Simulation summary

Mn at the coincidence boundary between Mo (001) and TiN (001), 0.79 nm² of interface per solute atom, surface cell ratio 8:9, relative rotation 45°, residual TiN strain -0.7% / -0.7%
functional: r²SCAN
remark: this method missed its lab check; an idealized interface, with no sites tried inside the TiN
Rice-Wang embrittlement energy per solute atom, signed negative for embrittlers and positive for cohesion enhancers, solute ending up on the Mo fracture surface: -0.03 eV
Δ(2γ_int), solute on the Mo fracture surface: -0.01 J/m^2

gaseous TaMe3
functional: PBE0-D3(BJ)
remark: a ground state's spin is unsure
permanent dipole moment: 0.13 D
HOMO energy level: -4.69 eV
computed HOMO–LUMO gap: 3.47 eV
ZPVE: 263.9 kJ mol⁻¹
standard molar entropy S°_m(298 K): 395 J/(mol K)
harmonic wavenumber of the most intense infrared absorption: 1149 cm-1

a-InGaZnO4 (cooling rate 3 K/ps), In atom (bonded to 6 O; 3.70 Å from the defect) at an O vacancy holding one H (charge +1; as H on metal; the missing O was bonded to 2 Ga and 1 Zn; nearest metals Ga at 1.8 Å, Ga at 2.0 Å, Zn at 2.7 Å, Zn at 2.9 Å and Zn at 3.2 Å)
functional: LAK on r²SCAN geometries
remark: such values missed their lab check, which had only other elements; a learned potential made the glass
¹¹⁵In C_Q: 187 MHz

non-crystalline In–Ga–Zn oxide with [In]:[Ga]:[Zn] = 1:3:6, Zn atom (neighbours O at 2.00, 2.02, 2.03, 2.10 and 2.29 Å; H at 1.79 Å; nearest metal Ga at 2.87 Å; 1.79 Å from the defect) at interstitial H (charge 0; as H on metal; nearest metals Zn at 1.8 Å, Ga at 2.8 Å, Zn at 2.9 Å, Zn at 3.0 Å and Zn at 3.2 Å)
functional: HSE06 on r²SCAN geometries
remark: a learned potential made the glass; the structure isn't a minimum in HSE06; the isotropic part lacks core polarization; this form is never the stable one in HSE06
a_iso(⁶⁷Zn): -7.7 MHz
smallest-magnitude principal value of the ⁶⁷Zn hyperfine tensor: 14.1 MHz
⁶⁷Zn hyperfine tensor eigenvalue of second-largest magnitude: -15.5 MHz
principal value of A(⁶⁷Zn) with the largest magnitude: -21.6 MHz

bare (111) face of copper, reaction [C5HF6O2]* + Ru(EtCp)2 → EtCp* + [C5HF6O2]Ru(EtCp)* (Ru(EtCp)2 = bis(ethylcyclopentadienyl)ruthenium) at a full inhibitor layer of hexafluoroacetylacetone (enol) (bound by Hhfac → C5HO2F6* + ½ H2; 2.7 per nm²), A = 1.48 nm², P = 10 Pa
functional: transition-state theory on rev-vdW-DF2//r²SCAN+rVV10
remark: not checked against measurements; from a constrained structure, not a true saddle; the final products' energy is unknown; with estimated vibrations
common logarithm of the net per-site reaction rate in s⁻¹ at 150 °C, competition from other reactions ignored: -40.9
common logarithm of the net per-site reaction rate in s⁻¹ at 250 °C, competition from other reactions ignored: -33.2
common logarithm of the net per-site reaction rate in s⁻¹ at 350 °C, competition from other reactions ignored: -27.9

gaseous Ni(C2H4)(CO)2, name: dicarbonyl(ethylene)nickel
functional: r²SCAN-D4//ωB97X-D3(BJ)
remark: not checked against measurements
vertical EA: 0.32 eV
adiabatic electron affinity: 0.56 eV
anion VDE: 0.64 eV

clean GaAs(001) β2(2×4), reaction Ga(C2H5)3(g) → Ga(C2H5)2* + C2H5* (dissociative adsorption) at the two atoms of one dimer (bare As and bare As), top dimer, 2.55 nm² surface cell
functional: r²SCAN+rVV10
ZPE correction to the activation barrier, relative to the adsorbed state: -0.01 eV
zero-point vibrational energy (ZPVE) correction to the TS energy, relative to the separated reactants: -0.01 eV
ZPE contribution to the adsorption energy of the precursor state before reaction: 0.01 eV
ZPE correction to the reaction energy, separated reactants → product: 0.05 eV

reaction Ir(C2H4)(Cp)* → Ir(C2H4)* + (Cp)* on Ir(111)
functional: RPBE//rev-vdW-DF2
remark: the barrier may be far too high, as the path may not begin at the reactant's lowest pose; DFT didn't follow the whole path
forward activation barrier from the adsorbed reactant: 0.65 eV